Calculated properties

Q: What does DFT (PBEsol) give for monoclinic LaAuAl [No. 12]?
A: The lowest optical phonon at the zone centre (negative if imaginary) is 48.45 cm⁻¹, the electron-phonon coupling constant λ is 0.362 and the electrons' mean free path at 300 K is 5.516 nm.